DFT results

We ran PBE0-D3(BJ)/SMD//B3LYP-D4 on aqueous-phase scission of the silicon–oxygen bond in SiF<sub>3</sub>-OSi(OH)<sub>2</sub>F (a molecular model for SiO<sub>2</sub>) by the HF<sub>2</sub>⁻ ion (associative attack at 1 molar etchant, with 3 more water molecules included explicitly) (remark: this method missed its lab check) and found that its free energy of the Si–O bond-breaking transition state TS4 relative to the isolated reactants at 25 °C is -27.6 kJ mol⁻¹ and its relative Gibbs energy of the post-reaction complex (25 °C, separated reactants as zero) is -45.6 kJ mol⁻¹.
When Si–N bond cleavage by aqueous HF<sub>2</sub>⁻ in the silicon nitride cluster model Si(NH<sub>2</sub>)<sub>3</sub>-NHSi(NH<sub>2</sub>)<sub>3</sub> (associative attack at 1 molar etchant, with 3 more water molecules included explicitly) is calculated with PBE0-D3(BJ)/SMD//B3LYP-D4 (remark: this method missed its lab check), the free energy of the Si–N bond-breaking transition state TS4 relative to the isolated reactants at 25 °C is 11.1 kJ mol⁻¹ and the relative Gibbs energy of the post-reaction complex (25 °C, separated reactants as zero) is -49.9 kJ mol⁻¹.
When hydrolytic cleavage of the silicon–nitrogen bond of the SiCN model compound Si(CH<sub>3</sub>)(NH<sub>2</sub>)<sub>2</sub>-NHSiH<sub>3</sub> by H2O in an aqueous medium (pure water, 3 explicit water molecules added, via the associative pathway) is calculated with PBE0-D3(BJ)/SMD//B3LYP-D4 (remark: this method missed its lab check), the free energy of the Si–N bond-breaking transition state TS4 relative to the isolated reactants at 25 °C is 17.9 kJ mol⁻¹ and the relative Gibbs energy of the post-reaction complex (25 °C, separated reactants as zero) is -36.8 kJ mol⁻¹.
When Si–Si bond rupture in aqueous medium with F⁻ as the etching species (silicon represented by the cluster SiH<sub>2</sub>(SiH<sub>3</sub>)–SiH<sub>3</sub>) (1 further explicit water, etchant at 1 mol/L, associative path) is calculated with LC-ωPBE-D3(BJ)/SMD//B3LYP-D4 (remark: this method missed its lab check; with so few waters the separated reactants lie too high, so the etchant seems too reactive), the G(TS4) − G(separated reactants) for H transfer at 25 °C is 74.8 kJ mol⁻¹ and the relative Gibbs energy of the post-reaction complex (25 °C, separated reactants as zero) is -42.8 kJ mol⁻¹.
We ran ωB97M-V/SMD//B3LYP-D4 on the rupture of the Si–N linkage of Si(OH)<sub>3</sub>–NHSiH<sub>3</sub> (a molecular model of silicon nitride) on reaction with the F⁻ ion in water (associative attack at 1 molar etchant, with 3 more water molecules included explicitly) (remark: this method missed its lab check) and found that its free energy of the Si–N bond-breaking transition state TS4 relative to the isolated reactants at 25 °C is 46.7 kJ mol⁻¹ and its relative Gibbs energy of the post-reaction complex (25 °C, separated reactants as zero) is -2.2 kJ mol⁻¹.
We ran ωB97M-V/SMD//B3LYP-D4 on the aqueous cleavage of the Si-O bond of SiF3-OAs(OH)2 (a cluster model of arsenic-doped oxide) by water (helped by H3PO4) (3 further explicit waters, etchant at 1 mol/L, associative path) (remark: this method missed its lab check; in ωB97M-V/SMD it lies below a neighboring minimum, so is no barrier from that side) and found that its free energy of the Si–O bond-breaking transition state TS4 relative to the isolated reactants at 25 °C is 30.3 kJ mol⁻¹.
When aqueous-phase scission of the silicon–oxygen bond in Si(OH)<sub>3</sub>-OSiH<sub>3</sub> (a molecular model for SiO<sub>2</sub>) by the H<sub>2</sub>F<sub>3</sub>⁻ ion (associative attack at 1 molar etchant, with 3 more water molecules included explicitly) is calculated with LC-ωPBE-D3(BJ)/SMD//B3LYP-D4 (remark: this method missed its lab check; in ωB97M-V/SMD it lies below a neighboring minimum, so is no barrier from that side), the free energy of the Si–O bond-breaking transition state TS4 relative to the isolated reactants at 25 °C is 47.1 kJ mol⁻¹.
When Si–O bond rupture in the Si(NH<sub>2</sub>)(OH)<sub>2</sub>-OSiH<sub>3</sub> cluster model of silicon oxynitride on acid hydrolysis by H<sub>3</sub>O⁺ in aqueous medium (associative attack at 1 molar etchant, with 3 more water molecules included explicitly) is calculated with ωB97M-V/C-PCM//B3LYP-D4 (remark: this method missed its lab check), the free energy of the Si–O bond-breaking transition state TS4 relative to the isolated reactants at 25 °C is 15.1 kJ mol⁻¹ and the relative Gibbs energy of the post-reaction complex (25 °C, separated reactants as zero) is 7.8 kJ mol⁻¹.
We ran PBE0-D3(BJ)/SMD//B3LYP-D4 on Si-O cleavage by aqueous HF<sub>2</sub>⁻ etchant in a SiF<sub>3</sub>-OB(OH)<sub>2</sub> cluster model of BSG (borosilicate glass) (associative attack at 1 molar etchant, with 3 more water molecules included explicitly) (remark: this method missed its lab check) and found that its G<sub>rel</sub> of TS4 (Si-O scission, H transfer, T = 25 °C, isolated reactants as zero) is -7.4 kJ mol⁻¹ and its relative Gibbs energy of the post-reaction complex (25 °C, separated reactants as zero) is -52.6 kJ mol⁻¹.
When aqueous-phase scission of the silicon–germanium bond in SiH(GeH<sub>3</sub>)<sub>2</sub>-GeH<sub>3</sub> (a molecular model for SiGe) by the HF<sub>2</sub>⁻ ion (associative attack at 1 molar etchant, with 3 more water molecules included explicitly) is calculated with r2SCAN-D4/SMD//B3LYP-D4 (remark: this method missed its lab check), the ΔG(isolated reactants → TS4 with 2 H transfers) at 25 °C is 86.4 kJ mol⁻¹ and the relative Gibbs energy of the post-reaction complex (25 °C, separated reactants as zero) is -21.9 kJ mol⁻¹.
We ran PBE0-D3(BJ)/SMD//B3LYP-D4 on hydrolytic Si–O cleavage facilitated by aqueous H<sub>2</sub>PO<sub>4</sub>⁻ in a Si(OH)F<sub>2</sub>-OSiH<sub>3</sub> cluster representing SiO<sub>2</sub> (associative attack at 1 molar etchant, with 3 more water molecules included explicitly) (remark: this method missed its lab check) and found that its free energy of the Si–O bond-breaking transition state TS4 relative to the isolated reactants at 25 °C is 35.0 kJ mol⁻¹ and its relative Gibbs energy of the post-reaction complex (25 °C, separated reactants as zero) is -0.2 kJ mol⁻¹.
When Ge–Si bond oxidation in Ge(OH)<sub>3</sub>-SiH<sub>3</sub> (SiGe cluster model) by aqueous H<sub>2</sub>O<sub>2</sub> (microsolvated by 3 additional H2O, c(etchant) = 1 mol/L, oxidation in multiple steps) is calculated with r2SCAN-D4/SMD//B3LYP-D4 (remark: this method missed its lab check; in ωB97M-V/SMD it lies below a neighboring minimum, so is no barrier from that side), the G<sub>rel</sub> of TS4 (Si-O scission, H transfer, T = 25 °C, isolated reactants as zero) is 18.1 kJ mol⁻¹.
We ran ωB97M-V/C-PCM//B3LYP-D4 on H<sub>2</sub>SO<sub>4</sub>-induced splitting of TaO(OH)<sub>2</sub>-OTaO(OH)<sub>2</sub> (Ta<sub>2</sub>O<sub>5</sub> model cluster) at its Ta–O bond under aqueous conditions (reactants plus 3 explicit H2O, preformed etchant complex conc. 1 M, incoming group attaches to the metal first) (remark: this method missed its lab check; includes the metal's uptake of water; the metal may hold too few waters; forms with a further bridge, which can be much lower, were left out) and found that its free energy of the Ta–O bond-breaking transition state TS4 relative to the isolated reactants at 25 °C is -117.6 kJ mol⁻¹ and its relative Gibbs energy of the post-reaction complex (25 °C, separated reactants as zero) is -124.2 kJ mol⁻¹.
We ran r2SCAN-D4/SMD//B3LYP-D4 on Si–O bond rupture in the Si(NHSiH<sub>3</sub>)(OSiH<sub>3</sub>)(OH)-OSiH<sub>3</sub> cluster model of silicon oxynitride on acid hydrolysis by H<sub>3</sub>O⁺ in aqueous medium (associative attack at 1 molar etchant, with 3 more water molecules included explicitly) (remark: this method missed its lab check) and found that its free energy of the Si–O bond-breaking transition state TS4 relative to the isolated reactants at 25 °C is 59.8 kJ mol⁻¹ and its relative Gibbs energy of the post-reaction complex (25 °C, separated reactants as zero) is 43.1 kJ mol⁻¹.
We ran ωB97M-V/C-PCM//B3LYP-D4 on the aqueous cleavage of the Si-N bond of Si(NH2)2(OH)-NHSiH3 (a cluster model of silicon nitride) by water (helped by acetic acid) (3 further explicit waters, etchant at 1 mol/L, associative path) (remark: this method missed its lab check) and found that its free energy of the fourth transition state (forming the Si–O bond) with respect to the isolated reactants at 25 °C is 5.2 kJ mol⁻¹, its Gibbs free energy of the fourth intermediate (adduct) relative to the separated reactants at 25 °C is 0.1 kJ mol⁻¹, its Gibbs energy change from the separated reactants to the fifth intermediate (adduct) at 25 °C is -6.8 kJ mol⁻¹, its Gibbs energy of the sixth transition state relative to the separated reactants (2 H transfers, 25 °C) is 16.3 kJ/mol, its Gibbs free energy of intermediate 6 (adduct) relative to the separated reactants at 25 °C is -24.7 kJ mol⁻¹ and its Gibbs energy of the seventh transition state relative to the separated reactants (Si-N breaks, 25 °C) is -9.6 kJ/mol.
We ran r2SCAN-D4/SMD//B3LYP-D4 on the aqueous cleavage of the Si-N bond of Si(NH2)2(OH)-NHSiH3 (a cluster model of silicon nitride) by HF with acetic acid (3 further explicit waters, etchant at 1 mol/L, its parts already together, associative path) (remark: this method missed its lab check) and found that its ΔG(isolated reactants → TS4 with 2 H transfers) at 25 °C is -24.6 kJ mol⁻¹, its Gibbs free energy of the fourth intermediate (adduct) relative to the separated reactants at 25 °C is -88.3 kJ mol⁻¹, its free-energy difference at 25 °C (fifth transition state, with Si–N cleavage, minus separated reactants) is -65.1 kJ mol⁻¹ and its relative Gibbs energy of the post-reaction complex (25 °C, separated reactants as zero) is -104.2 kJ mol⁻¹.
When the oxidation of the Si–Si bond in the silicon cluster model SiH(SiH<sub>3</sub>)F-SiH<sub>3</sub> by HO<sub>2</sub>⁻ in aqueous solution (microsolvated by 3 additional H2O, c(etchant) = 1 mol/L, oxidation in multiple steps) is calculated with DLPNO-CCSD(T)/CBS//B3LYP-D4 plus ωB97M-V/SMD solvation (remark: this method missed its lab check), the Gibbs energy of the fourth transition state relative to the separated reactants (Si-O forms, Si-Si breaks, O-O breaks and H transfer, 25 °C) is -9.7 kJ/mol and the relative Gibbs energy of the post-reaction complex (25 °C, separated reactants as zero) is -557.0 kJ mol⁻¹.
When the aqueous cleavage of the Ge-O bond of GeF3-OSiH3 (a cluster model of SiGe's oxide) by HF with H3O⁺ (3 further explicit waters, etchant at 1 mol/L, its parts already together, associative path) is calculated with PBE0-D3(BJ)/SMD//B3LYP-D4 (remark: this method missed its lab check; the vibrations don't confirm a saddle), the free energy of the Ge–O bond-breaking transition state TS4 relative to the isolated reactants at 25 °C is 18.3 kJ mol⁻¹.
When the aqueous cleavage of the Si-N bond of Si(NH2)3-NHSiH3 (a cluster model of silicon nitride) by water (helped by acetic acid) (associative attack at 1 molar etchant, with 3 more water molecules included explicitly) is calculated with LC-ωPBE-D3(BJ)/SMD//B3LYP-D4 (remark: this method missed its lab check), the free energy of the Si–N bond-breaking transition state TS4 relative to the isolated reactants at 25 °C is -6.9 kJ mol⁻¹ and the relative Gibbs energy of the post-reaction complex (25 °C, separated reactants as zero) is -106.8 kJ mol⁻¹.
When the aqueous cleavage of the Si-O bond of Si(OSiH3)F2-OSiH3 (a cluster model of SiO2) by HO2⁻ (keeping its O-O bond) (3 further explicit waters, etchant at 1 mol/L, associative path) is calculated with ωB97M-V/C-PCM//B3LYP-D4 (remark: this method missed its lab check), the free energy of the Si–O bond-breaking transition state TS4 relative to the isolated reactants at 25 °C is 1.0 kJ mol⁻¹ and the relative Gibbs energy of the post-reaction complex (25 °C, separated reactants as zero) is -28.0 kJ mol⁻¹.
When aqueous Si–N cleavage of the Si(NH<sub>2</sub>)<sub>3</sub>-NHSi(NH<sub>2</sub>)<sub>3</sub> cluster model of SiN_x with water as the reactant and H<sub>3</sub>PO<sub>4</sub> as the promoter (associative attack at 1 molar etchant, with 3 more water molecules included explicitly) is calculated with PBE0-D3(BJ)/SMD//B3LYP-D4 (remark: this method missed its lab check), the free energy of the Si–N bond-breaking transition state TS4 relative to the isolated reactants at 25 °C is -50.7 kJ mol⁻¹ and the relative Gibbs energy of the post-reaction complex (25 °C, separated reactants as zero) is -121.2 kJ mol⁻¹.
When aqueous Si–N cleavage of the Si(NH<sub>2</sub>)<sub>3</sub>-N(SiH<sub>3</sub>)<sub>2</sub> cluster model of SiN_x with water as the reactant and H<sub>3</sub>PO<sub>4</sub> as the promoter (associative attack at 1 molar etchant, with 3 more water molecules included explicitly) is calculated with PBE0-D3(BJ)/SMD//B3LYP-D4 (remark: this method missed its lab check), the Gibbs energy of the fourth transition state relative to the separated reactants (Si-O forms and H transfer, 25 °C) is -11.7 kJ/mol, the Gibbs free energy of the fourth intermediate (adduct) relative to the separated reactants at 25 °C is -81.0 kJ mol⁻¹, the ΔG‡ of TS5 measured from the separated reactants (H-transfer step, 25 °C) is -48.6 kJ mol⁻¹, the Gibbs energy change from the separated reactants to the fifth intermediate (adduct) at 25 °C is -51.2 kJ mol⁻¹, the Gibbs energy of the sixth activated complex (Si-N cleavage) minus the summed Gibbs energies of the isolated reactants at 25 °C is -19.4 kJ mol⁻¹ and the relative Gibbs energy of the post-reaction complex (25 °C, separated reactants as zero) is -92.0 kJ mol⁻¹.
We ran ωB97M-V/C-PCM//B3LYP-D4 on the aqueous cleavage of the Si-N bond of SiF3-NHSiH3 (a cluster model of silicon nitride) by water (helped by NH4⁺) (associative attack at 1 molar etchant, with 3 more water molecules included explicitly) (remark: this method missed its lab check; no saddle was found, so a constrained structure stands in for it) and found that its free energy of the Si–N bond-breaking transition state TS4 relative to the isolated reactants at 25 °C is 12.5 kJ mol⁻¹.
We ran r2SCAN-D4/SMD//B3LYP-D4 on the aqueous cleavage of the Si-O bond of Si(OSiH3)F2-OSiH3 (a cluster model of SiO2) by F⁻ (3 further explicit waters, etchant at 1 mol/L, associative path) (remark: this method missed its lab check) and found that its free energy of the Si–O bond-breaking transition state TS4 relative to the isolated reactants at 25 °C is 28.3 kJ mol⁻¹ and its relative Gibbs energy of the post-reaction complex (25 °C, separated reactants as zero) is -2.2 kJ mol⁻¹.
We ran LC-ωPBE-D3(BJ)/SMD//B3LYP-D4 on Si-O hydrolysis of Si(OH)<sub>3</sub>-OAl(OH)<sub>2</sub>(H<sub>2</sub>O) (Al silicate cluster) aided by H<sub>3</sub>PO<sub>4</sub>(aq) (associative attack at 1 molar etchant, with 3 more water molecules included explicitly) (remark: this method missed its lab check; includes the metal's uptake of water; the metal may hold too few waters; forms with a further bridge, which can be much lower, were left out) and found that its free energy of the Si–O bond-breaking transition state TS4 relative to the isolated reactants at 25 °C is 55.6 kJ mol⁻¹ and its relative Gibbs energy of the post-reaction complex (25 °C, separated reactants as zero) is 17.3 kJ mol⁻¹.
We ran ωB97M-V/C-PCM//B3LYP-D4 on the GeF<sub>3</sub>-GeH<sub>3</sub> + F⁻ reaction in water (Ge-Ge cleavage, Ge cluster model) (associative attack at 1 molar etchant, with 3 more water molecules included explicitly) (remark: this method missed its lab check; in ωB97M-V/SMD it lies below a neighboring minimum, so is no barrier from that side) and found that its ΔG(isolated reactants → TS4 with 2 H transfers) at 25 °C is 97.7 kJ mol⁻¹.
When aqueous Si–N cleavage of the Si(NH<sub>2</sub>)<sub>3</sub>-NHSiH<sub>3</sub> cluster model of SiN_x with water as the reactant and H<sub>2</sub>SO<sub>4</sub> as the promoter (3 more waters included explicitly, 1 mol dm⁻³ etchant with its components already associated, proceeds associatively) is calculated with r2SCAN-D4/SMD//B3LYP-D4 (remark: this method missed its lab check), the free energy of the fourth transition state (forming the Si–O bond) with respect to the isolated reactants at 25 °C is -69.0 kJ mol⁻¹, the Gibbs free energy of the fourth intermediate (adduct) relative to the separated reactants at 25 °C is -104.2 kJ mol⁻¹, the Gibbs energy change from the separated reactants to the fifth intermediate (adduct) at 25 °C is -114.7 kJ mol⁻¹, the Gibbs free energy of intermediate 6 (adduct) relative to the separated reactants at 25 °C is -135.1 kJ mol⁻¹, the Gibbs energy of the seventh transition state relative to the separated reactants (Si-N breaks, 25 °C) is -107.1 kJ/mol and the relative Gibbs energy of the post-reaction complex (25 °C, separated reactants as zero) is -135.9 kJ mol⁻¹.
We ran r2SCAN-D4/SMD//B3LYP-D4 on the aqueous cleavage of the Si-F bond of Si(OSiH3)3-F (a cluster model of fluorinated SiO2) by water (pure water, 3 explicit water molecules added, via the associative pathway) (remark: this method missed its lab check) and found that its Gibbs energy of the fourth transition state relative to the separated reactants (Si-F breaks and 2 H transfers, 25 °C) is 54.8 kJ/mol and its relative Gibbs energy of the post-reaction complex (25 °C, separated reactants as zero) is 27.7 kJ mol⁻¹.
When the H<sub>3</sub>PO<sub>4</sub>-aided Si-N hydrolysis step in aqueous etching of hydrogen-rich nitride or polysilazane (cluster model SiH(NH<sub>2</sub>)<sub>2</sub>-NHSiH<sub>3</sub>) (associative attack at 1 molar etchant, with 3 more water molecules included explicitly) is calculated with r2SCAN-D4/SMD//B3LYP-D4 (remark: this method missed its lab check; in ωB97M-V/SMD it lies below a neighboring minimum, so is no barrier from that side), the G(TS4) − G(separated reactants) for H transfer at 25 °C is -56.0 kJ mol⁻¹, the Gibbs energy of the sixth transition state relative to the separated reactants (H transfer, 25 °C) is -40.5 kJ/mol and the Gibbs energy of the seventh transition state relative to the separated reactants (H transfer, 25 °C) is -32.1 kJ/mol.
We ran r2SCAN-D4/SMD//B3LYP-D4 on acid hydrolysis of the Si–N bond in the silicon nitride cluster model Si(NH<sub>2</sub>)<sub>2</sub>F-N(SiH<sub>3</sub>)<sub>2</sub> by H<sub>3</sub>O⁺ in aqueous solution (associative attack at 1 molar etchant, with 3 more water molecules included explicitly) (remark: this method missed its lab check) and found that its free energy of the fourth transition state (forming the Si–O bond) with respect to the isolated reactants at 25 °C is -42.8 kJ mol⁻¹, its Gibbs free energy of the fourth intermediate (adduct) relative to the separated reactants at 25 °C is -60.1 kJ mol⁻¹, its free energy at 25 °C of the 5th transition state, with 3 H transfers, taking the separated reactants as zero is -26.9 kJ mol⁻¹, its Gibbs energy change from the separated reactants to the fifth intermediate (adduct) at 25 °C is -64.1 kJ mol⁻¹, its Gibbs energy of the sixth activated complex (Si-N cleavage) minus the summed Gibbs energies of the isolated reactants at 25 °C is -52.1 kJ mol⁻¹ and its relative Gibbs energy of the post-reaction complex (25 °C, separated reactants as zero) is -103.1 kJ mol⁻¹.
When aqueous Si–N cleavage of the Si(NH<sub>2</sub>)<sub>2</sub>F-N(SiH<sub>3</sub>)<sub>2</sub> cluster model of SiN_x with water as the reactant and H<sub>3</sub>PO<sub>4</sub> as the promoter (associative attack at 1 molar etchant, with 3 more water molecules included explicitly) is calculated with ωB97M-V/C-PCM//B3LYP-D4 (remark: this method missed its lab check), the free energy of the fourth transition state (forming the Si–O bond) with respect to the isolated reactants at 25 °C is -22.1 kJ mol⁻¹, the Gibbs free energy of the fourth intermediate (adduct) relative to the separated reactants at 25 °C is -38.2 kJ mol⁻¹, the Gibbs energy change from the separated reactants to the fifth intermediate (adduct) at 25 °C is -44.0 kJ mol⁻¹, the Gibbs energy of the sixth transition state relative to the separated reactants (H transfer, 25 °C) is -15.1 kJ/mol, the Gibbs free energy of intermediate 6 (adduct) relative to the separated reactants at 25 °C is -36.0 kJ mol⁻¹ and the Gibbs energy of the seventh transition state relative to the separated reactants (Si-N breaks, 25 °C) is -25.7 kJ/mol.
When Si–O bond rupture in the Si(OSiH<sub>3</sub>)<sub>2</sub>(NH<sub>2</sub>)-OSiH<sub>3</sub> cluster model of silicon oxynitride on acid hydrolysis by H<sub>3</sub>O⁺ in aqueous medium (associative attack at 1 molar etchant, with 3 more water molecules included explicitly) is calculated with PBE0-D3(BJ)/SMD//B3LYP-D4 (remark: this method missed its lab check), the free energy of the Si–O bond-breaking transition state TS4 relative to the isolated reactants at 25 °C is 31.0 kJ mol⁻¹ and the relative Gibbs energy of the post-reaction complex (25 °C, separated reactants as zero) is 6.3 kJ mol⁻¹.